First-principles data

According to r2SCAN+rVV10, the reaction [C5H7O2]* + Mo(cht)(CO)3 → [C5H7O2]Mo(cht)(CO)2* + CO (Mo(cht)(CO)3 = tricarbonyl(cycloheptatriene)molybdenum) at a full inhibitor layer of acetylacetone (enol) (bound by Hacac + OH* → C5H7O2* + H2O; 3.6 per nm²) on amorphous Al2O3 with 7.2 OH/nm² (surface cell area 1.11 nm²) (remark: an unconfirmed saddle; one patch of a glass that a learned potential made; the slab has a lower form) has a d(Mo–O) of the reacting pair at the TS of 2.26 angstrom and a d(Mo–C) of the reacting pair at the TS of 2.86 angstrom.